MnGa2S4 (I-4) by derived from the RPA on the spins' coupling (on r2SCAN+U's orbitals) (remark: too small to rank the orders) → lead of the best antiparallel order over parallel spins by the RPA 2 meV per magnetic atom
NiS3O9 (Cc, #9) by derived from the RPA on the spins' coupling (on r2SCAN+U's orbitals) (remark: too small to rank the orders) → lead of the best antiparallel order over parallel spins by the RPA 0.6 meV per magnetic atom
CrBrCl2 (C2/m, #12) by derived from the RPA on the spins' coupling (on r2SCAN+U's orbitals) (remark: too small to rank the orders) → lead of the best antiparallel order over parallel spins by the RPA -0.3 meV per magnetic atom
O'3-NaNiO2 (C2/m) by derived from the RPA on the spins' coupling (on r2SCAN+U's orbitals) → lead of the best antiparallel order over parallel spins by the RPA 6 meV per magnetic atom
FeO (C2/c, #15) by derived from the RPA on the spins' coupling (on r2SCAN+U's orbitals) → lead of the best antiparallel order over parallel spins by the RPA 57 meV per magnetic atom
V4O5F7 (P1, #1) by derived from the RPA on the spins' coupling (on r2SCAN+U's orbitals) (remark: too small to rank the orders) → lead of the best antiparallel order over parallel spins by the RPA 2 meV per magnetic atom
schafarzikite (FeSb2O4) by derived from the RPA on the spins' coupling (on r2SCAN+U's orbitals) → lead of the best antiparallel order over parallel spins by the RPA 17 meV per magnetic atom
CaV4O9 (P4/n, #85) by derived from the RPA on the spins' coupling (on r2SCAN+U's orbitals) → lead of the best antiparallel order over parallel spins by the RPA 8.4 meV per magnetic atom
K2FeO4 (Pnma, #62) by derived from the RPA on the spins' coupling (on r2SCAN+U's orbitals) → lead of the best antiparallel order over parallel spins by the RPA 5 meV per magnetic atom
CaMn2SnO6 (R3) by derived from the RPA on the spins' coupling (on r2SCAN+U's orbitals) → lead of the best antiparallel order over parallel spins by the RPA -6.1 meV per magnetic atom
NaMnO2 (Pmmn, #59) by derived from the RPA on the spins' coupling (on r2SCAN+U's orbitals) → lead of the best antiparallel order over parallel spins by the RPA 73 meV per magnetic atom
AgCu2F6 (C2/m) by derived from the RPA on the spins' coupling (on r2SCAN+U's orbitals) → lead of the best antiparallel order over parallel spins by the RPA 13 meV per magnetic atom